DFT results

Substitutional Pd on the Rh site at the 1/2⟨110⟩ 60° dislocation in Rh (elemental rhodium) (space group Fm-3m, #225) (Burgers vector b = 1/2⟨110⟩, ξ = ⟨110⟩, glide on (111), linear defect density of 1 per 8.0 Å) was studied in DFT-PBEsol, where its nearest-neighbor distance of Pd at the dislocation core equals 2.61 Å, its Löwdin Q(Pd), core site equals 0.22 e, its distance of the lowest-energy site from the dislocation core centre equals 3.0 Å and its excess Voronoi cell volume at its preferred segregation site in the solute-free core equals 7.3 %.